DFT results

Task: estimate the r2SCAN+rVV10 result for Rb₂Mn₃Se₄ (Ibam) (at 300 K).
Answer: frequency below which heat is carried (50%) 40 cm-1 and frequency below which heat is carried (90%) 108 cm-1

Task: estimate the DFT-r2SCAN result for Li3Y(BO3)2 (P21/c) (at 600 K).
Answer: lattice thermal conductivity within one 100 nm grain (a) 2.1 W/(m K), lattice thermal conductivity within one 100 nm grain (b) 1.6 W/(m K) and lattice thermal conductivity within one 100 nm grain (c) 1.8 W/(m K)

Task: estimate the DFT-r2SCAN result for ZrTiN (Pmmn).
Answer: rms displacement at 298 K (Zr, a) 0.059 Å, rms displacement at 298 K (Zr, b) 0.084 Å, rms displacement at 298 K (Zr, c) 0.063 Å, rms displacement at 298 K (Ti, a) 0.059 Å, rms displacement at 298 K (Ti, b) 0.051 Å and rms displacement at 298 K (Ti, c) 0.068 Å

Task: estimate the DFT-r2SCAN result for BaSrSiO₄ (P2₁2₁2₁) (at 300 K).
Answer: lattice thermal conductivity within one 100 nm grain (a) 1.3 W/(m K), lattice thermal conductivity within one 100 nm grain (b) 1.6 W/(m K) and lattice thermal conductivity within one 100 nm grain (c) 1.2 W/(m K)

Q: What does HSE06+SOC give for electrons as charge carriers in RbYTe₂ (P6₃/mmc)?
A: The highest power factor over relaxation time (300 K) is 12 ×10¹⁰ W/(m K² s), the highest power factor over relaxation time (600 K) is 34 ×10¹⁰ W/(m K² s) and the highest power factor over relaxation time (900 K) is 61 ×10¹⁰ W/(m K² s).

Q: What does DFT-r2SCAN give for ZrMoGe (Pnma)?
A: The rms displacement at 298 K (Ge, a) is 0.063 Å, the rms displacement at 298 K (Ge, b) is 0.062 Å and the rms displacement at 298 K (Ge, c) is 0.062 Å.

Task: estimate the r2SCAN and r2SCAN+rVV10 result for Ba2P7I (P21/m).
Answer: static permittivity 11

Q: What does DFT-r2SCAN give for Rb₃K₃HgF₈ (R3̄m)?
A: The rms displacement along one axis at 0 K (Rb) is 0.053 Å, the rms displacement along one axis at 0 K (K) is 0.062 Å, the rms displacement along one axis at 0 K (Hg) is 0.039 Å and the rms displacement along one axis at 0 K (F) is 0.073 Å.

Task: estimate the DFT-r2SCAN result for barium digermanide (Pnma) (at 600 K).
Answer: median free path (heat carriers) 9.6 nm, median speed (heat carriers) 1.7 km/s and median lifetime (heat carriers) 5.3 ps

Q: What does PBEsol+SOC give for ScPd₆Sb (P4/mmm)?
A: The electron phonon coupling lambda is 0.22, the three lowest branches share of lambda is 35 %, the superconducting temperature is 0.00 K, the superconducting temperature anisotropic is 0.00 K, the Sommerfeld coefficient with phonon enhancement is 6.2 mJ/(K² mol of formula units) and the states of both spins at Fermi level is 0.27 per eV per atom.

Q: What does DFT-r2SCAN give for LiCuVO4 (Imma) (at 300 K)?
A: The frequency below which heat is carried (50%) is 83 cm-1 and the frequency below which heat is carried (90%) is 396 cm-1.

Task: estimate the HSE06+SOC result for p-type carriers in BaAg₂Se₂ (P3̄m1).
Answer: Seebeck coefficient at 900 K (doping 1e+18 per cm³) 674 μV/K, Seebeck coefficient at 900 K (doping 1e+19 per cm³) 477 μV/K, Seebeck coefficient at 900 K (doping 1e+20 per cm³) 291 μV/K and Seebeck coefficient at 900 K (doping 1e+21 per cm³) 143 μV/K